When spinel MgRh2O4 (T/K = 600) is calculated with r2SCAN, the frequency below which heat is carried in 100 nm grains (50%) is 107 cm-1 and the frequency below which heat is carried in 100 nm grains (90%) is 222 cm-1. We ran r²SCAN+rVV10 on YPSe2S2 in P-1, no. 2 (T/K = 600) and found that its frequency below which heat is carried in 100 nm grains (50%) is 36 cm-1 and its frequency below which heat is carried in 100 nm grains (90%) is 109 cm-1. When demicheleite-(I) (BiSI) in Pnma, no. 62 (T/K = 300) is calculated with r²SCAN+rVV10, the frequency below which heat is carried in 100 nm grains (50%) is 38 cm-1 and the frequency below which heat is carried in 100 nm grains (90%) is 107 cm-1. When MnGa2Te3S in P1 (at 600 K) is calculated with r²SCAN+rVV10, the frequency below which heat is carried in 100 nm grains (50%) is 38 cm-1 and the frequency below which heat is carried in 100 nm grains (90%) is 73 cm-1. We ran r²SCAN+rVV10 on Mg2MnSe3 in Imm2, no. 44 (T/K = 300) and found that its frequency below which heat is carried in 100 nm grains (50%) is 59 cm-1 and its frequency below which heat is carried in 100 nm grains (90%) is 111 cm-1. We ran r²SCAN+U on La4FeGa3O12 in P-1 (at 600 K) and found that its frequency below which heat is carried in 100 nm grains (50%) is 69 cm-1 and its frequency below which heat is carried in 100 nm grains (90%) is 369 cm-1. We ran r2SCAN on antifluorite Na2S in Fm-3m (at 300 K) and found that its frequency below which heat is carried in 100 nm grains (50%) is 114 cm-1 and its frequency below which heat is carried in 100 nm grains (90%) is 182 cm-1. When Ba3Pt2ZrO9 in P6_3/mmc, no. 194 (T/K = 300) is calculated with r2SCAN, the frequency below which heat is carried in 100 nm grains (50%) is 77 cm-1 and the frequency below which heat is carried in 100 nm grains (90%) is 294 cm-1.